crystal & symmetry & case & method & remark & substitution energy [eV] \\
\hline
Ge2 Ir2 Sr1 & I4/mmm & Ru_Ir, 1 out of 10 & r²SCAN+SOC & doubtful: it includes the strain energy of another functional's geometry & 0.14 \\
IrRhNi2Al4 & P4/mmm & Fe substituting for Ni, 1 in 8 & r2SCAN & doubtful & 0.73 \\
Al2 Ga1 In1 Sb4 & I-4 & Cd_In, 1 out of 5 & PET-OMAD-S (machine-learned potential) & - & 0.42 \\
Mg5 Pd4 Sn1 & P4/mmm & In_Mg (site 3 of 3), 1 out of 20 & r²SCAN+D3(BJ) & - & 0.52 \\
InP (indium(III) phosphide) & - & Ir_In, 1 out of 16 & MACE-MPA-0 (machine-learned potential) & - & 0.63 \\
rutile NiF2 & P42/mnm & O substituting for F, 1 in 16 & r2SCAN & doubtful: the run may have ended in a false, metastable or unconverged electronic or spin state & 2.75 \\
wurtzite boron nitride & - & As_B, 1 out of 36 & PBEsol & - & 11.83 \\
Al1 Co1 Mn2 & F-43m & Au_Al, 1 out of 8 & optB88-vdW & doubtful: it includes the strain energy of another functional's geometry & 0.93 \\
Ta2Si (ditantalum silicide) & I4/mcm & Mo_Ta, 1 out of 16 & PBEsol & - & 0.41 \\
calcium titanate-type magnesium aluminum oxide & - & S_O (next to 2 Al and 2 Mg), 1 out of 40 & BEEF-vdW & - & 5.74 \\
Nb2O5 (niobia) & P-1 & Ga_Nb, 1 out of 8 & r2SCAN & - & 7.46 \\
LaYBi2 & R-3m & Si substituting for Bi, 1 in 14 & PBEsol & - & 1.19 \\
Cd2 Pb1 S1 Te2 & P3m1 & Zn_Cd (next to 4 Te), 1 out of 8 & PET-OMat-S (machine-learned potential) & - & 0.07 \\
B2 W3 & P4/mbm & P_B, 1 out of 12 & PBEsol & - & 1.35 \\
ZrCuSiAs-type LaZnAsO & P4/nmm & Cd substituting for Zn, 1 in 8 & r²SCAN+D3(BJ)+SOC & - & 0.40 \\
Ba2 Bi2 O7 & Imma & Ge_Bi (site 1 of 2), 1 out of 8 & r²SCAN+SOC & doubtful: it includes the strain energy of another functional's geometry & -0.52 \\